First-principles data

InGaZnO4 in the amorphous phase, O atom (bonded to 1 Ga and 3 Zn; 3.10 Å from the defect) at interstitial H (charge +1; as a hydroxyl; nearest metals Zn at 2.5 Å, Zn at 2.5 Å, In at 2.6 Å, Zn at 2.7 Å and Ga at 3.1 Å); LAK on r2SCAN geometries (remark: such values missed their lab check; a learned potential made the glass; includes a lasting rearrangement of the glass); ¹⁷O C_Q 2.40 MHz